{"formula": "Sr2PdCuP2", "sg": "P-6m2", "xc": "r²SCAN", "n(Pd 4d) per atom summed over filled states": 9.4, "centroid of the occupied Pd 4d PDOS (EF = 0) [eV]": -3.20, "n(Cu 3d) per atom summed over filled states": 9.8, "centroid of the occupied Cu 3d PDOS (EF = 0) [eV]": -2.93, "n(P 3p) per atom summed over filled states": 4.5, "centroid of the occupied P 3p PDOS (EF = 0) [eV]": -2.73}
{"formula": "C30H18F4", "sg": "P-1", "xc": "r2SCAN+rVV10", "E_hull [meV atom⁻¹]": 221, "cohesive energy per atom [eV/atom]": 5.45, "mass density [g/cc]": 1.54}
{"formula": "orthorhombic KSCN", "xc": "r2SCAN shifted to the HSE06 gap", "static refractive index n(0)": 1.77, "ε∞": 3.14, "real part of the complex refractive index at 589 nm": 1.81, "static electronic birefringence": 0.322, "589 nm birefringence": 0.358, "constringence": 27, "measured": "refractive index = 1.66 (at 589 nm)"}
{"formula": "LaPtGa", "sg": "P63/mmc", "xc": "r²SCAN", "nearest-neighbour bond length d(Pt–Ga) [angstrom]": 2.57, "nearest-neighbour bond length d(La–Ga) [angstrom]": 3.25}
{"formula": "C14H14N4O6", "sg": "P-1", "xc": "r2SCAN+rVV10", "calculated energy gap [eV]": 2.1}
{"formula": "Fe4Ni15Zn", "sg": "P4/mmm", "xc": "r²SCAN", "DOS at EF [per eV per atom]": 0.51}
{"formula": "C8H10Cl2O4Pb2", "sg": "P21/c", "xc": "r2SCAN shifted to the HSE06 gap+SOC", "n (λ = 589 nm, E at 47° to a)": 1.89, "refractive index nb at 589 nm": 1.93, "589 nm refractive index for polarization 41° off the c-axis": 1.98}
{"formula": "SrYb(CN2)Cl2", "sg": "Cm", "xc": "r2SCAN shifted to the HSE06 gap+SOC", "589 nm refractive index for polarization 25° off the c-axis": 1.88, "refractive index nb at 589 nm": 1.91, "n (λ = 589 nm, E at 17° to a)": 2.13}